We ran DFT-r2SCAN on a Ga atom (bonded to 4 O; 2.77 Å from the defect) at interstitial H (charge +1; as a hydroxyl; nearest metals Ga at 2.4 Å, In at 2.7 Å, Ga at 2.8 Å, Zn at 2.9 Å and In at 3.5 Å) in low-density a-InGaZnO4 (ρ = 5.53 g/cm³) (remark: such values missed their lab check; a learned potential made the glass) and found that its ⁷¹Ga C_Q is 13.4 MHz and its η_Q is 0.58.